Calculated properties

A (10-12) slab of hexagonal Ni5CuSi3 (P6_3/mcm, #193) (no spin) was studied in r2SCAN, where its work function equals 4.75 eV.

A (116) slab of tetragonal Cu3Au4Al (I4/mmm, #139) was studied in r2SCAN, where its work function equals 4.77 eV.

The (11-26) surface of Sm2Rh3Zn (R-3m) was studied in r2SCAN, where its work function equals 3.49 eV.

The (102) surface of K2MnO4 (Pnma) was studied in r2SCAN, where its work function equals 3.64 eV.

Within r2SCAN, the (10-12) surface of Nb2Mn3Co (P63/mmc) is found to have a work function of 3.82 eV.

A (10-1) slab of monoclinic Y6GaS5 (C2/m, #12) was studied in r2SCAN+rVV10, where its work function equals 2.75 eV.

Within r2SCAN, the (310) surface of Nb2O3 (C2/c) is found to have a work function of 3.80 eV.

Within r2SCAN+rVV10, a (01-12) slab of trigonal SnTe2 (P-3m1, #164) is found to have a work function of 5.08 eV.

The (100) surface of BaZn11 (I41/amd) was studied in r2SCAN, where its work function equals 3.06 eV.

Within r2SCAN, a (001) slab of tetragonal UFeIr2 (P4/mmm, #123) is found to have a work function of 4.57 eV.

Within r2SCAN, a (201) slab of orthorhombic Y3TaN4 (Cmmm, #65) is found to have a work function of 1.61 eV.

Within r2SCAN, the (321) surface of Zr5Hg3 (I4/mcm) is found to have a work function of 3.89 eV.